Task: estimate the r2SCAN result for FeRh14Cu (space group Amm2).
Answer: density of states at the Fermi level 1.26 per eV per atom

Task: estimate the r2SCAN result for Ir2HfGa (space group P4/mmm).
Answer: λ_dip (reflectance) 490 nm and R at the reflectance dip 42 %